Q: What does transition-state theory on optB88-vdW//r2SCAN+rVV10 give for the reaction O-H* + SiMe3(NMe2) → O-SiMe3* + HNMe2 (SiMe3(NMe2) = (dimethylamino)trimethylsilane) on amorphous Al2O3 with 7.2 OH per nm² (1.11 nm² cell, gas at 10 Pa) (remark: r2SCAN+rVV10 missed its lab check on sticking probabilities; a higher saddle may lie on the way; one patch of a glass that a learned potential made; the saddle may be that of another motion; the slab has a lower form)?
A: The Arrhenius activation energy of the reaction from the adsorbed state (250 °C) is 0.77 eV, the log10 of the rate constant of the reaction from the adsorbed state in s⁻¹ (250 °C) is 5.7 and the log10 of the reaction probability per collision (250 °C) is -3.8.

Task: estimate the transition-state theory on HSE06-D3(BJ)//r2SCAN+rVV10 result for the reaction OH* + BuPO3H2 → O2P(OH)Bu* + H2O (BuPO3H2 = butylphosphonic acid) on Cu2O(100) slab with 5.6 bridge-bonded OH per nm² (native Cu oxide model) (1.43 nm² cell, gas at 10 Pa) (remark: r2SCAN+rVV10 missed its lab check on sticking probabilities).
Answer: Arrhenius activation energy of the reaction from the adsorbed state (250 °C) 0.48 eV, log10 of the rate constant of the reaction from the adsorbed state in s⁻¹ (250 °C) 8.3, log10 of the reverse rate constant in s⁻¹ (250 °C) 12.9 and log10 of the reaction probability per collision (250 °C) 0.0